First-principles data

Task: estimate the r2SCAN meta-GGA result for HfAlF7 in Pnma, no. 62.
Answer: E_f -3.94 eV atom⁻¹